DFT results

Crystal  Symmetry  System  Method  Remark  Energy of defect formation with the Fermi level at the gap centre [eV]
Cd2(SO4)(OH)2  C2/c  oxygen vacancy defect, site 8f at 0.18 0.13 0.8, in the growth that favours it most  r2SCAN with HSE06 band edges  further charges may be stable  1.62
antifluorite Na2Se  -  selenium vacancy defect, in the growth that favours it most  r2SCAN+rVV10 with HSE06 band edges  further charges may be stable  -0.03
SrTiO3 (strontium titanium oxide)  Imma  neodymium atom occupying a strontium lattice site, in the growth that favours it most  r2SCAN with HSE06 band edges  By its imaginary polar vibration the perfect crystal would distort at 0 K, and these numbers are for the undistorted form  -1.74
Be2Te7Cl6  Pnnm  Se on Cl's site, site 8h at 0.14 0.15 0.15, in equilibrium with the phases into which the crystal would decompose  r2SCAN+rVV10 with HSE06 band edges  -  0.81